[GGA-PBEsol] EuIn2As2 in P63/mmc, +2% uniaxial strain along [1-100] (remark: doubtful): DOS within ~0.2 eV of EF = 0.255 states/eV per atom, spin polarisation near the Fermi level = 83.65 %
[PBE+D3(BJ)] CdI2-type platinum(IV) selenide, ε_biax = +2.4% in the (0001) plane, all other strains zero: DOS within ~0.2 eV of EF = 0.248 states/eV per atom, E(ε) − E(0) = 17.10 meV per atom, average of the two in-plane principal stresses (tension taken as positive) = 5.509 GPa
[TPSS] Al1 Ga1 In2 Sb4 in P3m1, -2.4% biaxial strain parallel to (11-20): DOS within ~0.2 eV of EF = 0.023 states/eV per atom
[GGA-PBEsol] TaTeSe, sheet: DOS within ~0.2 eV of EF = 0.937 states/eV per atom